Computed values

NbOBr3 (No. 113) by r2SCAN+rVV10 -> energy separation ΔE to the next valence band 0.00 eV
BiCa2As2 (No. 127) by r2SCAN+rVV10 -> computed band-gap energy 0.00 eV
SnAu3Sr2Ge4 (No. 115) by r2SCAN meta-GGA -> Drude plasma frequency 3.52 eV, √⟨v_F²⟩ 5.99 ×10⁵ m/s, ρ_0λ product 25.2 ×10⁻¹⁶ Ω m², minimum unscreened plasma frequency 2.23 eV, maximum plasma frequency 4.01 eV, ρλ product along the best axis 20.2 ×10⁻¹⁶ Ω m²
Ni12Eu2P7 (No. 174) by r2SCAN meta-GGA -> electron occupation of the 5d subshell per europium atom 2.4, electron occupation of the 4f subshell per europium atom 6.7, occupied Eu 4f band center relative to the Fermi level -0.39 eV, electron occupation of the 3d subshell per nickel atom 8.8, occupied Ni 3d band center relative to the Fermi level -2.38 eV, electron occupation of the 3p subshell per phosphorus atom 3.8
CeSr3S7 (No. 44) by r2SCAN+rVV10 -> Bader partial charge averaged over Sr sites 1.54 e, Bader partial charge averaged over Ce sites 1.95 e, Bader partial charge averaged over S sites -0.94 e
AlCu2Sc3 (No. 123) by r2SCAN meta-GGA (remark: metallic, and in good metals electrons carry most of the heat) -> B/G 1.91, P-wave velocity V_P 5.84 km s⁻¹, transverse sound velocity 3.24 km s⁻¹, Debye sound velocity v_D 3.61 km s⁻¹, T_D 412 K, minimum lattice thermal conductivity κ_min 1.0 W m⁻¹ K⁻¹
Bi3Zr5N (No. 193) by r2SCAN meta-GGA -> imaginary dielectric function ε_2 (interband only) at 3 eV 13, imaginary dielectric function ε_2 (interband only) at 5 eV 13
Ir4Co5 (No. 139) by r2SCAN meta-GGA -> d_NN(Co–Co) 2.47 Å, nearest-neighbour Co–Ir distance 2.60 Å
Al3NiNb12 (No. 47) by r2SCAN meta-GGA -> Drude plasma frequency 2.91 eV, √⟨v_F²⟩ 2.12 ×10⁵ m/s, ρ_0λ product 13.7 ×10⁻¹⁶ Ω m², minimum unscreened plasma frequency 2.44 eV, maximum plasma frequency 3.15 eV, ρλ product along the best axis 11.9 ×10⁻¹⁶ Ω m²
Pt4TiSr2Ge3 (No. 115) by r2SCAN meta-GGA -> DOS at the Fermi level (SOC included) 0.50 per eV per atom
Ga2Ba2Ge (No. 12) by r2SCAN meta-GGA (remark: metallic, and in good metals electrons carry most of the heat) -> B/G 1.60, P-wave velocity V_P 3.46 km s⁻¹, transverse sound velocity 2.02 km s⁻¹, Debye sound velocity v_D 2.24 km s⁻¹, T_D 212 K, minimum lattice thermal conductivity κ_min 0.42 W m⁻¹ K⁻¹
Ce6O5N (No. 12) by r2SCAN meta-GGA -> N-site V_zz -0.07 ×10²¹ V/m², nitrogen electric field gradient (EFG) asymmetry parameter 0.43, absolute value of eQV_zz/h at the nitrogen nucleus 0.036 MHz, highest NQR transition frequency for N 0.031 MHz
PtNa2F6 (No. 136) by r2SCAN meta-GGA -> cell volume per atom 13.9 Å3/atom
PdKPS4 (No. 140) by r2SCAN+rVV10 -> CBM effective mass 0.64 m₀
Mn3I7Br (No. 156) by r2SCAN+U+rVV10 -> cell volume per atom 33.4 Å3/atom
Ti2FeIn (P4/mmm) by r2SCAN meta-GGA -> resistivity–mean free path product along the worst axis 25.8 ×10⁻¹⁶ Ω m²